{"formula": "BaGa₂O₄", "sg": "P6₃, no. 173", "xc": "r2SCAN", "shortest Ga–O bond length [Å]": 1.82, "shortest Ba–O bond length [Å]": 2.62}